First-principles data

compound & symmetry & case & method & remark & calculated VBM–CBM gap [eV] & measured \\
\hline
HfMoC$_2$ & R$\bar{3}$m, No. 166 & - & WC & - & 0.00 & - \\
InAlPSb & Pmm2, No. 25 & (001) in-plane biaxial strain of -2% & revPBE+D3(BJ) & - & 0.29 & - \\
MgZnO$_2$ & P3m1, No. 156 & (0001) in-plane biaxial strain of +3% & HSE06@PBE & - & 3.54 & Mg0.5Zn0.5O (alloy): band gap = 4.5 eV (film, metastable solid solution) \\
VCrI$_6$ & - & 2D sheet & HSE06 hybrid DFT & doubtful: the run may have ended in a false, metastable or unconverged electronic or spin state & 0.00 & - \\